At the DFT (r2SCAN) level, F₆KScTl₂ (space group Fm3̄m) shows a net spin moment of 0.00 Bohr magnetons per atom. According to DFT (r2SCAN), N₄WZn₃ (space group Pmn2₁) has a heat of formation of -0.42 eV atom⁻¹. According to DFT (r2SCAN), the (010) facet of AlLiNi₃O₅ (space group Cm) has a surface energy γ of 1.00 J m-2. According to DFT (r2SCAN), Mg₃TlY₄ (space group R3̄m) has a heat of formation of -0.23 eV atom⁻¹.